{"compound": "gaseous OsF6", "system": "name: osmium hexafluoride", "method": "G0W0@ωB97X-D3(BJ)//ωB97X-D3(BJ)", "remark": "not checked against measurements", "binding energy of occupied level 1, counted from the highest, with levels of like energy grouped [eV]": 12.5, "binding energy of occupied level 2, counted from the highest, with levels of like energy grouped [eV]": 15.2, "binding energy of occupied level 3, counted from the highest, with levels of like energy grouped [eV]": 15.8, "binding energy of occupied level 4, counted from the highest, with levels of like energy grouped [eV]": 16.1, "binding energy of occupied level 5, counted from the highest, with levels of like energy grouped [eV]": 16.4, "binding energy of occupied level 6, counted from the highest, with levels of like energy grouped [eV]": 17.2}
{"compound": "gaseous Rh(dmae)2", "system": "name: bis(2-dimethylaminoethoxo)rhodium", "method": "G0W0@ωB97X-D3(BJ)//ωB97X-D3(BJ)", "remark": "not checked against measurements", "binding energy of occupied level 1, counted from the highest, with levels of like energy grouped [eV]": 6.8, "binding energy of occupied level 2, counted from the highest, with levels of like energy grouped [eV]": 7.0, "binding energy of occupied level 3, counted from the highest, with levels of like energy grouped [eV]": 7.1, "binding energy of occupied level 4, counted from the highest, with levels of like energy grouped [eV]": 7.4, "binding energy of occupied level 5, counted from the highest, with levels of like energy grouped [eV]": 7.8, "binding energy of occupied level 6, counted from the highest, with levels of like energy grouped [eV]": 8.4}
{"compound": "gaseous Ir(chd)", "system": "name: (1,3-cyclohexadiene)iridium", "method": "G0W0@ωB97X-D3(BJ)//ωB97X-D3(BJ)", "remark": "not checked against measurements", "binding energy of occupied level 1, counted from the highest, with levels of like energy grouped [eV]": 6.1, "binding energy of occupied level 2, counted from the highest, with levels of like energy grouped [eV]": 7.4, "binding energy of occupied level 3, counted from the highest, with levels of like energy grouped [eV]": 7.6, "binding energy of occupied level 4, counted from the highest, with levels of like energy grouped [eV]": 7.9, "binding energy of occupied level 5, counted from the highest, with levels of like energy grouped [eV]": 8.1, "binding energy of occupied level 6, counted from the highest, with levels of like energy grouped [eV]": 8.4}
{"compound": "gaseous In(NH2)(NHtBu)2", "system": "name: amidobis(tert-butylamido)indium", "method": "G0W0@ωB97X-D3(BJ)//ωB97X-D3(BJ)", "binding energy of occupied level 1, counted from the highest, with levels of like energy grouped [eV]": 8.1}
{"compound": "gaseous TiHCl2", "system": "name: dichlorohydridotitanium", "method": "G0W0@ωB97X-D3(BJ)//ωB97X-D3(BJ)", "remark": "not checked against measurements", "binding energy of occupied level 1, counted from the highest, with levels of like energy grouped [eV]": 9.5, "binding energy of occupied level 2, counted from the highest, with levels of like energy grouped [eV]": 11.5, "binding energy of occupied level 3, counted from the highest, with levels of like energy grouped [eV]": 11.5, "binding energy of occupied level 4, counted from the highest, with levels of like energy grouped [eV]": 12.3, "binding energy of occupied level 5, counted from the highest, with levels of like energy grouped [eV]": 12.5, "binding energy of occupied level 6, counted from the highest, with levels of like energy grouped [eV]": 12.6}
{"compound": "gaseous GeF(NH2)", "system": "name: amidofluorogermanium", "method": "G0W0@ωB97X-D3(BJ)//ωB97X-D3(BJ)", "binding energy of occupied level 1, counted from the highest, with levels of like energy grouped [eV]": 10.4, "binding energy of occupied level 2, counted from the highest, with levels of like energy grouped [eV]": 10.6, "binding energy of occupied level 3, counted from the highest, with levels of like energy grouped [eV]": 14.0, "binding energy of occupied level 4, counted from the highest, with levels of like energy grouped [eV]": 14.9, "binding energy of occupied level 5, counted from the highest, with levels of like energy grouped [eV]": 17.1, "binding energy of occupied level 6, counted from the highest, with levels of like energy grouped [eV]": 17.9}
{"compound": "gaseous ZrCpBr2", "system": "name: dibromo(cyclopentadienyl)zirconium", "method": "G0W0@ωB97X-D3(BJ)//ωB97X-D3(BJ)", "remark": "not checked against measurements", "binding energy of occupied level 1, counted from the highest, with levels of like energy grouped [eV]": 7.0, "binding energy of occupied level 2, counted from the highest, with levels of like energy grouped [eV]": 9.5, "binding energy of occupied level 3, counted from the highest, with levels of like energy grouped [eV]": 10.0, "binding energy of occupied level 4, counted from the highest, with levels of like energy grouped [eV]": 10.6, "binding energy of occupied level 5, counted from the highest, with levels of like energy grouped [eV]": 10.6, "binding energy of occupied level 6, counted from the highest, with levels of like energy grouped [eV]": 10.8}
{"compound": "gaseous GeBr2I", "system": "name: dibromoiodogermyl radical", "method": "G0W0@ωB97X-D3(BJ)//ωB97X-D3(BJ)", "remark": "not checked against measurements", "binding energy of occupied level 1, counted from the highest, with levels of like energy grouped [eV]": 9.0, "binding energy of occupied level 2, counted from the highest, with levels of like energy grouped [eV]": 10.2, "binding energy of occupied level 3, counted from the highest, with levels of like energy grouped [eV]": 10.4, "binding energy of occupied level 4, counted from the highest, with levels of like energy grouped [eV]": 10.9, "binding energy of occupied level 5, counted from the highest, with levels of like energy grouped [eV]": 11.1, "binding energy of occupied level 6, counted from the highest, with levels of like energy grouped [eV]": 11.3}